Computed values

MnCa2SbO6 (P21/m, No. 11)
functional: r²SCAN+U
electron effective mass m*: 1.40 m₀